Calculated properties

## CsNbN2 in Fd-3m, cubic, negative charge carriers (e⁻)
HSE06 + spin-orbit coupling results
Seebeck coefficient at 300 K and a carrier concentration of 1e+18 cm⁻³: -443 uV/K
Seebeck coefficient at 300 K and a carrier concentration of 1e+19 cm⁻³: -249 uV/K
Seebeck coefficient at 300 K and a carrier concentration of 1e+20 cm⁻³: -92 uV/K
Seebeck coefficient at 300 K and a carrier concentration of 1e+21 cm⁻³: -34 uV/K

## ErBi2O4I in P4/mmm, holes
r²SCAN + spin-orbit coupling results
Seebeck coefficient at 300 K and a carrier concentration of 1e+18 cm⁻³: 612 uV/K
Seebeck coefficient at 300 K and a carrier concentration of 1e+19 cm⁻³: 414 uV/K
Seebeck coefficient at 300 K and a carrier concentration of 1e+20 cm⁻³: 216 uV/K
Seebeck coefficient at 300 K and a carrier concentration of 1e+21 cm⁻³: 53 uV/K